BEEF-vdW gives a neutral Hf-on-Ni antisite (14-fold site) in HfNi3Ge2 [P63/mmc] (36-atom cell) a density of states N(E) averaged over approximately E<sub>F</sub> ± 0.4 eV of 0.589 states/eV per atom.

HSE06 gives Ge substituting for Ga (site 4 of 4) in Ga4AlAsSb4 [R3m] (8.33% Ge) a density of states N(E) averaged over approximately E<sub>F</sub> ± 0.4 eV of 0.124 states/eV per atom.

BLYP predicts that a neutral O-site vacancy (VO) (site 4 of 4) in Ti<sub>2</sub>NbSr<sub>3</sub>O<sub>9</sub> [Cmmm] (30-atom cell) has a density of states N(E) averaged over approximately E<sub>F</sub> ± 0.4 eV of 0.290 states/eV per atom.

HSE06 predicts that a neutral Ru-on-Co antisite in MgRuCoSi [F-43m] (32-atom cell) has a density of states N(E) averaged over approximately E<sub>F</sub> ± 0.4 eV of 0.288 states/eV per atom.

r²SCAN gives a neutral In-site vacancy (VIn) in InZn<sub>2</sub>Au<sub>2</sub> [P4/mbm] (30-atom cell) a density of states N(E) averaged over approximately E<sub>F</sub> ± 0.4 eV of 0.284 states/eV per atom.

HSEsol predicts that a neutral Ge-site vacancy (VGe) in Sr<sub>5</sub>Ge<sub>2</sub>Sb [Fmmm] (32-atom cell) has a density of states N(E) averaged over approximately E<sub>F</sub> ± 0.4 eV of 0.351 states/eV per atom.

HSE06 predicts that Au-site Zn (ZnAu) in AuCaBa<sub>2</sub> [P4/mmm] (1 in 8) has a density of states N(E) averaged over approximately E<sub>F</sub> ± 0.4 eV of 0.876 states/eV per atom.

r2SCAN+rVV10 predicts that Pd-site Pt (PtPd) in PdYGe<sub>2</sub> [C2/m] (1 in 8) (remark: doubtful: the cells may differ in a second way, such as a distortion that only some of them made, so their differences needn't come from the stated change) has a density of states N(E) averaged over approximately E<sub>F</sub> ± 0.4 eV of 0.302 states/eV per atom.

HLE17 predicts that V2TaHfS8 [P2/m] has a density of states N(E) averaged over approximately E<sub>F</sub> ± 0.4 eV of 0.484 states/eV per atom, a spin polarization near the Fermi level of 86.77 % and a largest local magnetic moment (spin contribution) of 1.885 μB.

TM predicts that a neutral In-site vacancy (VIn) in InBPAs [Pmm2] (32-atom cell) has a density of states N(E) averaged over approximately E<sub>F</sub> ± 0.4 eV of 0.168 states/eV per atom.

r²SCAN predicts that AuSrAs [P-6m2] has a density of states N(E) averaged over approximately E<sub>F</sub> ± 0.4 eV of 0.116 states/eV per atom.

rVV10 predicts that a neutral Se-site vacancy (VSe) (next to 3 Mn) in Mn<sub>2</sub>ZrLiSe<sub>6</sub> [P-3m1] (30-atom cell) has a density of states N(E) averaged over approximately E<sub>F</sub> ± 0.4 eV of 0.494 states/eV per atom, a spin polarization near the Fermi level of 20.98 %, a net spin magnetisation per cell of 22.81 μB and a largest local magnetic moment (spin contribution) of 3.796 μB.